Calculated properties

| crystal | system | theory | remark | phonon-scattering resonance frequency f_res [THz] |
|---|---|---|---|---|
| 4H-SiC | F_C defect, 4H, C(h) site, q = +3 | HSE06 (partly with r²SCAN force constants) + T-matrix | not checked against measurements; the defect's scattering is probably a little low; a weak resonance can come from the cell's size; rough, as a distortion around the defect is nearly unstable | 3.6 |